Calculated properties

1. cubic platinum dialuminide (space group Fm-3m, no. 225), one S atom captured by the Al monovacancy, S adjacent to 4 Pt and 6 Al: RPBE on rescaled r²SCAN geometries (remark: not checked against measurements; the lowest interstitial has a host atom off its site, which may take a high barrier to reach; in the undisturbed crystal it would dissolve less, bind to vacancies much more strongly and perhaps move faster) Eb of interstitial S to the vacancy (no ZPE, Eb > 0 for attraction) 0.64 eV, trapping energy of interstitial sulfur at the vacancy (positive if trapping is favourable, including r2SCAN zero-point energy) 0.64 eV